Calculated properties

Q: What does r²SCAN give for strontium vanadium nitride (Sr2VN3) (Cmcm)?
A: The shear modulus is 44.2 GPa, the Young's modulus is 115 GPa, the Poisson ratio is 0.30, the density is 4.40 g/cm³, the hydrostatic bulk modulus is 95.1 GPa and the universal anisotropy index is 0.60.

Task: estimate the r²SCAN result for the Ca-La-Ga compound CaLa2Ga6 (P6/mmm).
Answer: shear modulus 50.8 GPa, Young's modulus 121 GPa, Poisson ratio 0.19, density 5.75 g/cm³, hydrostatic bulk modulus 64.6 GPa and universal anisotropy index 0.12

Q: What does r²SCAN give for La2SiO5 (C2/c)?
A: The shear modulus is 44.4 GPa, the Young's modulus is 111 GPa, the Poisson ratio is 0.25, the density is 5.19 g/cm³, the hydrostatic bulk modulus is 70.5 GPa and the universal anisotropy index is 0.54.

Task: estimate the r²SCAN result for the Ta-W-Rh compound Ta4W3Rh (Pmmm).
Answer: shear modulus 102 GPa, Young's modulus 271 GPa, Poisson ratio 0.32, density 17.3 g/cm³, hydrostatic bulk modulus 258 GPa and universal anisotropy index 0.11

Task: estimate the r2SCAN+rVV10 result for C4H2F2N2O3 (P212121).
Answer: shear modulus 7.5 GPa, Young's modulus 19.5 GPa, Poisson ratio 0.30, density 2.04 g/cm³, hydrostatic bulk modulus 13.6 GPa and universal anisotropy index 5.9

Task: estimate the r²SCAN result for potassium oxide (K2O2) (Cmce).
Answer: shear modulus 16.4 GPa, Young's modulus 43.0 GPa, Poisson ratio 0.31, density 2.44 g/cm³, hydrostatic bulk modulus 37.1 GPa and universal anisotropy index 0.24
Measurements on it find a density of 2.4 g/cm³.

Task: estimate the r²SCAN result for the Ca-Ti-Pt compound CaTiPt (P4/nmm).
Answer: shear modulus 29.4 GPa, Young's modulus 78.1 GPa, Poisson ratio 0.33, density 6.91 g/cm³, hydrostatic bulk modulus 73.8 GPa and universal anisotropy index 0.20

Task: estimate the r²SCAN result for niobium nickel boride (NbNiB) (Cmcm).
Answer: shear modulus 149 GPa, Young's modulus 374 GPa, Poisson ratio 0.25, density 8.11 g/cm³, hydrostatic bulk modulus 255 GPa and universal anisotropy index 0.36

Q: What does r²SCAN give for ScNi4Ge2 (P42/mnm)?
A: The shear modulus is 60.4 GPa, the Young's modulus is 162 GPa, the Poisson ratio is 0.34, the density is 7.64 g/cm³, the hydrostatic bulk modulus is 164 GPa and the universal anisotropy index is 0.88.

Q: What does r²SCAN give for NaLa2(CO3)3F (P-6m2)?
A: The shear modulus is 38.1 GPa, the Young's modulus is 101 GPa, the Poisson ratio is 0.33, the density is 4.26 g/cm³, the hydrostatic bulk modulus is 97.0 GPa and the universal anisotropy index is 0.78.

Task: estimate the r²SCAN result for cerium palladium sulfide (Ce2PdS4) (Fdd2).
Answer: shear modulus 35.2 GPa, Young's modulus 90.5 GPa, Poisson ratio 0.28, density 5.58 g/cm³, hydrostatic bulk modulus 69.7 GPa and universal anisotropy index 0.19

Q: What does r2SCAN+rVV10 give for C10H11BrO3 (Cc)?
A: The shear modulus is 5.9 GPa, the Young's modulus is 15.4 GPa, the Poisson ratio is 0.31, the density is 1.85 g/cm³, the hydrostatic bulk modulus is 13.0 GPa and the universal anisotropy index is 0.76.

Task: estimate the r²SCAN result for the Sc-Al compound Sc3Al4 (Immm).
Answer: shear modulus 62.8 GPa, Young's modulus 151 GPa, Poisson ratio 0.20, density 2.99 g/cm³, hydrostatic bulk modulus 81.7 GPa and universal anisotropy index 0.42

Q: What does r²SCAN give for the Au-Ni-Al compound Au2NiAl (P4mm)?
A: The shear modulus is 33.4 GPa, the Young's modulus is 93.7 GPa, the Poisson ratio is 0.40, the density is 13.5 g/cm³, the hydrostatic bulk modulus is 160 GPa and the universal anisotropy index is 3.6.

Q: What does r²SCAN give for B4CuO10Sc2 (P2_1/c)?
A: The shear modulus is 124 GPa, the Young's modulus is 308 GPa, the Poisson ratio is 0.25, the density is 4.15 g/cm³, the hydrostatic bulk modulus is 200 GPa and the universal anisotropy index is 0.21.

Q: What does r²SCAN give for titanium molybdenum phosphide (TiMoP) (P-62m)?
A: The shear modulus is 119 GPa, the Young's modulus is 302 GPa, the Poisson ratio is 0.27, the density is 6.78 g/cm³, the hydrostatic bulk modulus is 218 GPa and the universal anisotropy index is 0.06.

Q: What does r²SCAN give for the Ba-Ni-Au compound Ba8NiAu3 (C222)?
A: The shear modulus is 7.5 GPa, the Young's modulus is 19.0 GPa, the Poisson ratio is 0.27, the density is 5.00 g/cm³, the hydrostatic bulk modulus is 13.6 GPa and the universal anisotropy index is 0.21.

Q: What does r²SCAN give for Zr2O(PO4)2 (Cmce)?
A: The shear modulus is 65.7 GPa, the Young's modulus is 173 GPa, the Poisson ratio is 0.32, the density is 3.73 g/cm³, the hydrostatic bulk modulus is 159 GPa and the universal anisotropy index is 0.74.

Task: estimate the r²SCAN result for the Zr-Ni-Zn compound ZrNi6Zn5 (P2/m).
Answer: shear modulus 51.4 GPa, Young's modulus 139 GPa, Poisson ratio 0.36, density 8.63 g/cm³, hydrostatic bulk modulus 162 GPa and universal anisotropy index 4.4

Q: What does r²SCAN give for lanthanum gadolinium oxide (LaGdO2) (R-3m)?
A: The shear modulus is 80.4 GPa, the Young's modulus is 198 GPa, the Poisson ratio is 0.23, the density is 8.55 g/cm³, the hydrostatic bulk modulus is 122 GPa and the universal anisotropy index is 0.30.

Q: What does r²SCAN give for C-type O9P3Rh?
A: The shear modulus is 47.8 GPa, the Young's modulus is 116 GPa, the Poisson ratio is 0.21, the density is 3.64 g/cm³, the hydrostatic bulk modulus is 66.3 GPa and the universal anisotropy index is 0.60.

Task: estimate the r2SCAN+rVV10 result for I6Pb5S2 (C2/m).
Answer: shear modulus 11.4 GPa, Young's modulus 29.1 GPa, Poisson ratio 0.28, density 6.65 g/cm³, hydrostatic bulk modulus 21.5 GPa and universal anisotropy index 0.36
Experimentally, it has a density of 6.61 g/cm³ (monoclinic).

Task: estimate the r²SCAN result for the Sc-Hf-Cu compound Sc3HfCu4 (R-3m).
Answer: shear modulus 46.4 GPa, Young's modulus 121 GPa, Poisson ratio 0.31, density 6.98 g/cm³, hydrostatic bulk modulus 106 GPa and universal anisotropy index 0.21

Q: What does r²SCAN give for the La-Y-Ag compound La5YAg6 (Cmmm)?
A: The shear modulus is 18.5 GPa, the Young's modulus is 50.0 GPa, the Poisson ratio is 0.35, the density is 7.30 g/cm³, the hydrostatic bulk modulus is 56.8 GPa and the universal anisotropy index is 0.36.